## monoclinic ordered Mg<sub>0.25</sub>Cd<sub>0.25</sub>Zn<sub>0.5</sub>O in #10
DFT-PBE results
remark: doubtful: it includes the strain energy of another functional's geometry
energy of mixing ΔE<sub>mix</sub> (reference states: MgZnO<sub>2</sub> and CdZnO<sub>2</sub>, both in space group R-3m): 36.64 meV/atom